Computed values

r²SCAN run on Si diffusion along the Σ11 (113)[11̄0] symmetric tilt grain boundary in fcc Al (remark: this method missed its lab check) finished: ΔE for moving the solute from its most stable bulk Al site to the segregation site (negative = downhill) = -0.16 eV